Computed values

Q: What does ωB97M-V/SMD//B3LYP-D4 give for the eighth intermediate in the aqueous oxidation of the Ge-Si bond of Ge(OH)3-SiH3 (a cluster model of SiGe) by peracetic acid with HF (3 further explicit waters, etchant at 1 mol/L, its parts already together, multistep oxidation; at this point: with the bond broken and nothing in its place)?
A: The IAO charge on the central Ge atom is 0.90 e and the IAO partial charge of the leaving silicon atom is 1.01 e.